| compound | symmetry | theory | result |
|---|---|---|---|
| tetragonal Ti<sub>2</sub>Ni<sub>2</sub>B<sub>3</sub>C<sub>2</sub> | I4/mmm | DFT-PBE | computed E<sub>g</sub> 0.00 eV |
| rhombohedral In<sub>4</sub>Sn | R-3m | r2SCAN+rVV10 | average volume per atom 26.0 Å³ per atom |